Computed values

Formula  Theory  Remark  Formation energy [eV atom⁻¹]
silicon strontium tantalum oxynitride glass (Si₀.₇₁Sr₀.₁₉Ta₀.₁O₁.₀₇N₀.₅₂₇)  r²SCAN  a learned potential made the glass  -2.307
silicon titanium oxynitride glass (Si₀.₉₂Ti₀.₀₈O₁.₃₁N₀.₄₆)  r²SCAN  a learned potential made the glass  -2.351
amorphous Al46Si32Sr22 oxide  r²SCAN  a learned potential made the glass  -3.131
Te₀.₆₁Ge₀.₃₄As₀.₀₅ glass  r2SCAN+D3  a learned potential made the glass  0.058
Te₀.₆₅Ge₀.₃₅ glass  r2SCAN+D3  a learned potential made the glass  0.052
Se₀.₆₀₈Sb₀.₁₇Te₀.₁₅₂Ga₀.₀₇ glass  r2SCAN+D3  a learned potential made the glass  -0.131
silicon aluminum oxynitride glass (Si₀.₇₇Al₀.₂₃O₀.₉₄₂N₀.₆₂₈)  r²SCAN  a learned potential made the glass  -2.104
silicon yttrium oxynitride glass (Si₀.₆₆Y₀.₃₄O₀.₉₁₅N₀.₆₁)  r²SCAN  a learned potential made the glass  -2.438
Te₀.₄₅Ge₀.₂₉As₀.₁₃Sb₀.₁₃ glass  r2SCAN+D3  a learned potential made the glass  0.051
Ge₀.₄Se₀.₃₁₂Si₀.₂S₀.₀₈₈ glass  r2SCAN+D3  a learned potential made the glass  -0.097
silicon yttrium lanthanum oxynitride glass (Si₀.₄₈Y₀.₄₁La₀.₁₁O₁.₃₃₁N₀.₂₇₃)  r²SCAN  a learned potential made the glass  -3.047
Se₀.₇₅Ge₀.₁₄Si₀.₁₁ glass  r2SCAN+D3  a learned potential made the glass  -0.201
amorphous Al61Si32Ti7 oxide  r²SCAN  a learned potential made the glass  -3.042
amorphous Al63Si37 oxynitride with 29% N  r²SCAN  a learned potential made the glass  -2.438
silicon aluminum oxynitride glass (Si₀.₅₉Al₀.₄₁O₀.₈₉₇N₀.₅₉₈)  r²SCAN  a learned potential made the glass  -2.167
Si₀.₉₄Ti₀.₀₆Ox glass  r²SCAN  a learned potential made the glass  -2.930
amorphous Si40La33Sc27 oxynitride with 22% N  r²SCAN  a learned potential made the glass  -2.976
amorphous Si69Sr31 oxynitride with 35% N  r²SCAN  a learned potential made the glass  -2.351
amorphous Al59Mg22Si19 oxide  r²SCAN  a learned potential made the glass  -3.040
Si₀.₈Al₀.₂O₁.₉ glass  r²SCAN  a learned potential made the glass  -2.929
Si₀.₈₁La₀.₁₉O₁.₉₁ glass  r²SCAN  a learned potential made the glass  -3.066
amorphous Al57Si43 oxynitride with 12% N  r²SCAN  a learned potential made the glass  -2.753
Si₀.₅₂Mg₀.₄₈O₁.₅₂ glass  r²SCAN  a learned potential made the glass  -2.928
Al₀.₅₂Si₀.₄₈O₁.₇₄ glass  r²SCAN  a learned potential made the glass  -2.995